Computed values

| formula | space group | system | method | remark | result |
|---|---|---|---|---|---|
| Ru5AuGa6 | Immm, no. 71 | - | HSE | doubtful: it includes the strain energy of another functional's geometry | formation energy -0.47 eV per atom |
| ordered In0.5Ga0.5S0.25Se0.75 | P3m1, no. 156 | point defect v_Ga^{0} (site 1 of 2), 32-atom cell | rev-vdW-DF2 | doubtful: the moment doesn't fit the electron count, so bands are partly filled on this k-mesh | net spin moment of the cell 0.778 μB; largest spin moment on one atom 0.064 μB |